First-principles data

GdIn13Se21 [P3], (0001) surface / r2SCAN+rVV10 / surface energy γ: 0.21 J m-2
tetragonal Cr₅B₄ [P4₂/mmc], (111)-oriented surface, nonmagnetic calculation / PBEsol / surface energy γ: 3.31 J m-2
rhombohedral Mn₃Y₂Te₃O₁₈ [R32] / r2SCAN+rVV10 / bulk elastic modulus: 128 GPa
rhombohedral MnZnTe₂ [R3m], (112̄0)-oriented surface / r2SCAN+rVV10 / surface energy γ: 0.47 J m-2
CsHfReN4 [Pna21] / r2SCAN+rVV10 / formation energy: -0.82 eV/atom
Bi2S3 [P63mc] / rev-vdW-DF2 / magnetization M: 0.00 μB/atom
FeAl12Mo11O36 [Cm] / r2SCAN+U / D_calc: 4.68 g/cm³ / decomposition energy (negative if stable): 92 meV per atom
Zn₂SiO₄-II, H interstitial (Hᵢ) / r2SCAN (remark: in a cell of 28 atoms) / H–host binding energy for a single guest atom: -2.14 eV / ΔV on adding one H atom: 10.2 Å3
cubic Mg₂SiO₄ [Fd3̄m] / r2SCAN / bulk elastic modulus: 195 GPa; vs lab value: bulk modulus = 184 GPa (γ (γ-spinel), adiabatic)
orthorhombic TaBa₂P₃ [Pnma] / r2SCAN / D_calc: 5.08 g/cm³ / cohesive energy E_c: 4.84 eV/atom
Au4Ti11N8 [R-3m] / r2SCAN / mean atomic volume: 11.9 Å3/atom
double perovskite LuNaCs₂Cl₆ / r2SCAN+rVV10 / hole polaron level above the VBM: 2.70 eV / hole self-trapping energy: 0.89 eV
monoclinic Hf₃Lu₆N₁₀ [C2/m] / the RPA on formation and cohesion (on r2SCAN's orbitals) / compound formation energy from RPA total energies: -1.78 eV/atom / RPA cohesive energy: 6.57 eV/atom
cubic MoScBaKO₆ [F4̄3m] / r2SCAN / D_calc: 5.18 g/cm³ / decomposition energy (negative if stable): 38 meV per atom / cohesive energy E_c: 5.83 eV/atom
tetragonal Sn₂BiLi₃O₈ [P4₃2₁2] / a learned potential, on a structure that the potential relaxed and DFT didn't / MLIP-relaxed volume (no DFT relaxation): 11.67 Å3/atom / MLIP formation energy (MLIP-relaxed structure, no DFT relaxation): -1.829 eV/atom / machine-learned force field energy above the hull of competing phases (MLFF-optimised geometry, not optimised by DFT): 9 meV per atom
monoclinic AlGaAgLiO₄ [Pc] / HSE06 / calculated VBM–CBM gap: 2.93 eV